| formula | space group | case | method | remark | Si-29 contact hyperfine constant [MHz] | axial spin-dipolar term b of the ²⁹Si A-tensor (A∥ = a$_{iso}$ + 2b) [MHz] |
|---|---|---|---|---|---|---|
| β-Si$_3$N$_4$ | - | antisite silicon on the nitrogen sublattice next to substitutional hafnium on the silicon site (Si$_{\mathrm{N}}$–Hf$_{\mathrm{Si}}$), charge -2, spin 1/2, on the N site with 3 Si at a mean 1.74 Å, about C1 symmetry, nucleus: Si with 3 N at 1.75 to 1.87 Å and 1 Si at 2.46 Å, 2.46 Å from the atom with the most spin | HSE06 hybrid DFT | the isotropic part lacks core polarization | 8.70 | -0.96 |
| 4H-SiC | - | interstitial carbon next to substitutional titanium on the silicon site (C$_{\mathrm{i}}$–Ti$_{\mathrm{Si}}$), 4H polytype, charge -1, spin 1/2, on the quasi-cubic site of Si, about Cs symmetry, nucleus: Si with 4 C at 1.85 to 1.90 Å, 2.89 Å from the atom with the most spin, mean of 2 alike | DD-PBE0 on HSE06 geometries | the isotropic part lacks core polarization | -22.3 | -0.73 |
| ZrSiO$_4$ | I4$_1$/amd | substitutional nitrogen on the oxygen site next to substitutional lanthanum on the zirconium site (N$_{\mathrm{O}}$–La$_{\mathrm{Zr}}$), charge +1, spin 1/2, about C1 symmetry, nucleus: Si with 3 O at 1.59 to 1.60 Å and 1 N at 1.81 Å, 1.81 Å from the atom with the most spin | PBEsol on HSE06 geometries | a lower, rearranged state exists; the isotropic part lacks core polarization | -0.81 | -2.91 |
| zincblende Si$_{0.5}$Ge$_{0.5}$ | F$\bar{4}$3m | substitutional vanadium on the silicon site, an ordered alloy, charge -1, spin 1, about Td symmetry, nucleus: Si with 4 Ge at 2.39 to 2.40 Å, 7.87 Å from the atom with the most spin, mean of 12 alike | r²SCAN on HSE06 geometries | the isotropic part lacks core polarization | 0.98 | 0.19 |
| diamond cubic Si | Fd$\bar{3}$m | interstitial manganese atom next to gallium on a lattice site (Mn$_{\mathrm{i}}$–Ga$_{\mathrm{Si}}$), charge +1, spin 5/2, about C3v symmetry, nucleus: Si with 3 Si at 2.35 to 2.40 Å, 1 Ga at 2.49 Å and 1 Mn at 2.71 Å, 2.71 Å from the atom with the most spin, mean of 3 alike | DD-PBE0 on HSE06 geometries | the isotropic part lacks core polarization | -5.21 | -1.91 |
| α-quartz SiO$_2$ | - | silicon vacancy next to substitutional sulfur on the oxygen site (V$_{\mathrm{Si}}$–S$_{\mathrm{O}}$), charge +1, spin 1/2, about C1 symmetry, nucleus: Si with 4 O at 1.59 to 1.66 Å, 2.91 Å from the atom with the most spin | HSE06 hybrid DFT | this charge is never the stable one; the isotropic part lacks core polarization | -7.98 | -0.89 |
| Si$_2$N$_2$O | Cmc2$_1$ | substitutional carbon on the nitrogen site next to substitutional boron on the silicon site (C$_{\mathrm{N}}$–B$_{\mathrm{Si}}$), charge -1, spin 1/2, about C1 symmetry, nucleus: Si with 1 O at 1.64 Å, 2 N at 1.73 to 1.74 Å and 1 C at 1.81 Å, 1.81 Å from the atom with the most spin | PBEsol on HSE06 geometries | the isotropic part lacks core polarization | 33.3 | -1.96 |